Calculations on Ga on As's site near the interface of Al2O3 on cation-terminated In0.5Ga0.5As(001) (2.6 Å into the In0.5Ga0.5As from interface 1, the upper cation-terminated (001) face of In0.5Ga0.5As against Al2O3, at a site bonded to 2 Ga + 2 In) with HISS (remark: one site in one model; one charge is only metastable; includes a wider rearrangement of the stack; not converged with the cell's size; the same calculation in HSE06 missed its lab check) yield a (0/-1) charge transition level above the VBM of In₀.₅Ga₀.₅As of 1.52 eV and a (0/-2) charge transition level above the VBM of In₀.₅Ga₀.₅As of 1.32 eV.